r²SCAN+rVV10//rev-vdW-DF2 gives a layer of Cl adatoms on the Si-terminated (10-11) surface of hexagonal MoSi2 (slab area 1.07 × 10⁻¹⁴ cm² per cell) (remark: not checked against measurements; the surface itself rearranges; may be far too high, as forms that rebuild the surface were set aside) an adlayer formation energy per adsorbate at 11.2/nm², with gas-phase Cl2 as the reference state of -1.79 eV, an adlayer formation energy per adsorbate at 12.2/nm², with gas-phase Cl2 as the reference state of -1.72 eV and an adlayer formation energy per adsorbate at 14.1/nm², with gas-phase Cl2 as the reference state of -1.49 eV.

r²SCAN+rVV10 gives wurtzite AlN with Yb on 33.3% of the cation sites (stress-free, one quasi-random Al32Yb16N48 cell) (remark: this method missed its lab check) an ε∞,⊥ of 5.01 and an out-of-plane optical dielectric constant (parallel to c) of 5.16.

transition-state theory on r²SCAN+rVV10 predicts that the reaction Si-O + HF → Si-F + H-O of one molecule with one Si-O bond in standard-density a-SiO2 network prepared by the bond-switch technique (one representative site, d(Si–O) = 1.61 Å, ∠Si–O–Si = 141°, attacked Si bound to 4 O, leaving O to 2 Si) (remark: not checked against measurements; the glass is a bond-switching model; may be several orders of magnitude too high; the highest of 2 saddles; no tunnelling or back reaction) has a base-10 logarithm of the unimolecular rate constant in s⁻¹ for reaction of the pre-reactive complex at 25 °C of -12.4 and a reaction rate per bond at 25 °C in equilibrium with a gas reservoir at 1 bar (log10 of the value in s⁻¹) of -14.1.

PBEsol at r²SCAN's lattice predicts that a nearest-neighbor Si_Hf–H_i pair in tetragonal hafnium orthosilicate (HfSiO4) (I4_1/amd, no. 141) (charge -1, C1 symmetry, local vibrational mode: the highest of 4, mainly a stretch of Si-H) has a harmonic vibrational wavenumber of 2538 1/cm.

rev-vdW-DF2//r²SCAN+rVV10 gives the reaction Co* + CO(g) → Co(CO)* at a top Co atom (originally bonded to 5 Cl) on CoCl2(10-14) (1.49 nm² cell) (remark: not checked against measurements; another spin state is close in energy) a reaction energy of the ligand uptake step of -0.68 eV.

r²SCAN+rVV10 gives the reaction Zr* + 4 F* + 2 HCOOH(g) → Zr vacancy + ZrF2(HCOO)2(g) + 2 HF(g) at a top Zr atom (originally bonded to already come out onto the surface, 6.4 Å from its site, and has 6 F) on m-ZrO2(-111) fluorinated to 18.0 F per nm² (reconstructed surface, 1.33 nm² cell) (remark: this method missed its lab check on which materials etch; the surface has many rebuilt forms, and lower ones may exist; the surface is metastable, as it has a lower form) an overall reaction energy per removed atom of 2.91 eV.

DD-RSH-CAM gives a Pd_Hf center in o-hafnium dioxide (Pca2_1, no. 29) a ZPL of the conduction-band-to-defect transition (initial charge state -1) of 4.05 eV, a relaxation energy for electron capture in charge state -1 of 1.56 eV, an average phonon energy ⟨ħω⟩ for electron trapping at a defect of charge -1 of 75 meV, a lower bound on the HR factor for electron capture at charge -1 of 20.8, a classical electron capture barrier ΔEb (initial charge -1) of 1.00 eV and a luminescence band maximum for radiative capture of an electron by the defect with charge -1 of 2.49 eV.

r²SCAN + T-matrix and Boltzmann transport gives Ni on Zn's site in wurtzite ZnO (P63mc) (charge +1, 3 unpaired electrons, no free-carrier scattering, 1e20 defects/cm³, averaged over directions) (remark: this method missed its lab check on dopants that give free carriers; the defect's scattering is probably a little low; leaves out scattering by the defect's spin or reorientation) a relative decrease in lattice thermal conductivity κL at 300 K of 7.9 % and a thermal resistivity increment ΔW (300 K) of 1.8 m K/kW.

DFT-PBEsol predicts that wurtzite-structure Al0.75Sc0.25N with 4.17% of its cation sites occupied by La (zero external stress, random alloy modelled by one Al34Sc12La2N48 SQS, no domain walls) (remark: not checked against measurements) has an e33 piezoelectric coefficient of 2.19 C m⁻², an e31 piezoelectric coefficient of -0.71 C m⁻², an e15 piezoelectric coefficient of -0.38 C m⁻² and a clamped-film piezoelectric coefficient e31,f of -1.89 C m⁻².

DFT-PBEsol gives HfO2 + 6.25 at.% In + 6.25 at.% Nb (cation basis), orthorhombic Pbca, antipolar (fully relaxed, single Hf28In2Nb2O64 SQS) (remark: not checked against measurements) an energy relative to the polar orthorhombic Pca2_1 phase of -13.5 meV per formula unit.

DFT-PBEsol gives t-HfO2:Fe (P42/nmc) with 18.8% Fe on the cation sublattice and 4.69% charge-compensating V_O on the O sublattice (fully relaxed, single Hf26Fe6O61 SQS) (remark: not checked against measurements; the tetragonal cell is distorted, and is tetragonal only on average) a shortest lattice parameter of the pseudocubic cell of 5.022 angstrom, an intermediate pseudo-cubic cell parameter of 5.057 angstrom and a max(apc, bpc, cpc) of 5.113 angstrom.

ωB97M-V without VV10//ωB97X-D3(BJ) predicts that gaseous NbCl2 (name: niobium dichloride) (remark: not checked against measurements) has a mean static electronic polarizability ⟨α⟩ of 11.2 Å3.

DFT-HSE06 predicts that a B_Al center in YAG (yttrium aluminum garnet) (Wyckoff position 24d, 4 O neighbors, mean distance 1.77 Å, chemical potentials referenced to the elemental phases (Δμi = 0)) (remark: not checked against measurements) has a defect formation energy with EF halfway between the VBM and CBM of 2.31 eV, a ground-state defect charge for EF − EV = Eg/2 of 0.00 e, a formation energy at the VBM for charge state +2 of 0.49 eV, a formation energy at the VBM for charge state +1 of 1.30 eV and a formation energy at the VBM for charge state 0 of 2.31 eV.

ωB97M-V//ωB97X-D3(BJ) predicts that the gas-phase dissociation dioxane → C4H7O2 (SMILES [CH]1COCCO1) + H (parent molecule: 1,4-dioxane) (remark: not checked against measurements) has a bond dissociation energy (BDE) at 0 K of 4.08 eV.

rev-vdW-DF2 gives the Rh(111) surface reaction Cp + O → cyclo[CCHCHCHCH] + OH (all species adsorbed) (remark: not checked against measurements) a ΔEr (each adsorbed species calculated separately) of 0.98 eV.

ωB97X-D3(BJ) gives the SiH2Cl2 + CH3OH → SiH2ClOCH3 + HCl TS (protolysis, gas phase) (singlet pathway) an incipient H–Cl bond distance of 1.73 angstrom and a Mayer bond order of the forming H-Cl bond of 0.36.

ωB97M-V without VV10//ωB97X-D3(BJ) gives gaseous TiFCl (name: chlorofluorotitanium) a net dipole moment of 2.24 D.

PBE0-D3(BJ)/SMD//B3LYP-D4 gives HF2⁻ attack on a Si(OH)F2-OSi(OH)3 cluster representing SiO2 with Si–O bond rupture in aqueous medium (with 3 extra explicit water molecules and 1 M etchant, via an associative route) (remark: this method missed its lab check; the change with temperature is unreliable) a base-10 logarithm of the per-bond Eyring rate in s⁻¹ at 80 °C and an etchant concentration of 1 mol L⁻¹ of 5.2.

DFT-r2SCAN predicts that a Zn atom (neighbours O at 1.96, 1.98, 2.02 and 2.03 Å; nearest metal Zn at 2.67 Å; 3.21 Å from the defect) at interstitial H (charge +1; as a hydroxyl; nearest metals Zn at 2.5 Å, Zn at 2.5 Å, Zn at 2.6 Å, Zn at 2.6 Å and Zn at 2.6 Å) in amorphous In-Zn oxide (In:Zn = 1:3) (remark: such values missed their lab check; a learned potential made the glass; includes a lasting rearrangement of the glass) has a ⁶⁷Zn C_Q of -10.0 MHz and a η (EFG) of 0.65.

optB88-vdW//rev-vdW-DF2 predicts that Ti(NH3)Cl* → TiCl* + NH3* on N/Ti-terminated TiN(100) (remark: the same calculation in rev-vdW-DF2 missed its lab check) has a forward activation barrier from the adsorbed reactant of 0.56 eV.

r²SCAN+rVV10 predicts that HfCp(NMe2)3 adsorbed on β-Si3N4(0001) with 6.0 OH and 6.0 NH per nm² (coverage 0.67 per nm², reacted: HfC11H24N3 (with H from the surface, on O)) (remark: not checked against measurements; the surface is metastable, as it has a lower form; other products may be lower) has a reaction energy for chemisorption from the gas, with reaction at the surface (negative = exothermic) of -1.45 eV.

LAK on r²SCAN geometries gives an O atom (bonded to 3 Ga; 2.75 Å from the defect) at an O vacancy holding two H (charge 0; as two H on metals; the missing O was bonded to 3 Ga; nearest metals Ga at 1.6 Å, Ga at 2.2 Å, Ga at 3.1 Å, Zn at 3.2 Å and Ga at 3.3 Å) in amorphous Ga-Zn oxide (Ga:Zn = 2:1) (remark: such values missed their lab check; a learned potential made the glass) a NQCC C_Q for ¹⁷O of 5.24 MHz.

r²SCAN+rVV10 predicts that tetragonal (P42/nmc) ZrO2 with Sr on 3.12% of the cation sites and compensating vacancies on 1.56% of the O sites (stress-free, one quasi-random Zr31SrO63 cell) has an average Born effective charge of Sr of 2.63 e, an average Born effective charge of Zr of 5.42 e and an average Born effective charge of O of -2.71 e.

r²SCAN+rVV10//rev-vdW-DF2 gives atomic Al adsorbed on Al-terminated RuAl(100) (remark: the same calculation in rev-vdW-DF2 missed its lab check) a formation energy relative to Al(s) of 1.05 eV.